First-principles data

* La3Pt2 (R-3, no. 148): r²SCAN+rVV10 net spin moment 0.00 Bohr magnetons per atom
* AgGaHg2Te4 (I-42m, no. 121), neutral Hg vacancy: r²SCAN+rVV10 vacancy-induced Δμ_tot 0.00 μ_B
* Cr3Si-type Nb3Sb (2 1 1): PBEsol surface energy 2.22 J/m2
* Co3Ni5 (P2/m): r2SCAN maximum local magnetic moment 2.02 μ_B, saturation magnetization 1.26 T, Fermi-level spin polarization magnitude 69 %, energy of the lowest non-ferromagnetic order relative to the ferromagnetic state 79 meV per magnetic atom
* Fe11O12 (P-1, no. 2): r²SCAN+U+rVV10 bulk modulus 177 GPa
* D019 Co3Pt: r2SCAN crystal density 12.87 g/cm^3, ΔE vs. competing phases -49 meV per atom, cohesive energy of the solid 5.08 eV atom⁻¹, total DOS at the Fermi energy 0.49 per eV per atom
* Ba3(PSe4)(PO4) (P-1): DD-r²SCANH with spin-orbit coupling minimum direct energy gap less the fundamental gap with the dielectric-dependent hybrid DD-r²SCANH 0.00 eV
* Pb4Sn11Te16W (I4/mmm, no. 139): HSE06 calculated electronic band gap 0.00 eV
* CaZn2 (Imma): r2SCAN V/N 20.6 Å³ per atom
* MAX-phase GaNV2: r²SCAN+rVV10 maximum local magnetic moment 0.73 μ_B, saturation magnetization 0.00 T, Fermi-level spin polarization magnitude 0.00 %, energy of the lowest non-ferromagnetic order relative to the ferromagnetic state -7 meV per magnetic atom
* ordered Hf0.5Zr0.5O2 (P-1, no. 2), Te atom occupying a Zr lattice site: the study of a defect in HSE06 (with r²SCAN's lattice and size correction) HSE06 donor charge transition level below the conduction band minimum 3.45 eV, deepest defect transition level measured from the nearer of the VBM and CBM (HSE06) 1.97 eV
* Cd7P32Si16WZn8 (I-4, no. 82): r2SCAN shear modulus 50 GPa, Young modulus 126 GPa
* AsCdGeP (I212121, no. 24): r²SCAN+rVV10 formation enthalpy -0.14 eV atom⁻¹
* AuGeNa (Imm2, no. 44): r2SCAN bulk modulus 61 GPa
* Co2Ga8Mn (1 1 0) (Cmmm, no. 65): r2SCAN vacuum work function 4.44 eV
* Ba9Ge4O (I4/m, no. 87): r²SCAN+rVV10 net spin moment 0.00 Bohr magnetons per atom